DFT results

wurtzite AlN (space group P63mc), Zr on Al's site next to a vacancy of Al, charge +1, spin 3/2, about Cs symmetry, nucleus: Al with 4 N at 1.85 to 1.89 Å, 3.83 Å from the atom with the most spin, mean of 2 alike; r2SCAN on HSE06 geometries (remark: the ground state is unsure); ²⁷Al quadrupolar coupling constant: -5.76 MHz; atomic spin population (Voronoi partitioning): -0.002 electrons
θ-alumina (space group #12), N-H pair (N_O–H_i), charge +1, spin 1/2, on the O site with 3 Al at a mean 1.79 Å, about C1 symmetry, nucleus: Al with 3 O at 1.75 to 1.79 Å and 1 N at 1.83 Å, 1.83 Å from the atom with the most spin; r2SCAN on HSE06 geometries (remark: this charge is never the stable one); ²⁷Al quadrupolar coupling constant: 5.56 MHz; atomic spin population (Voronoi partitioning): 0.001 electrons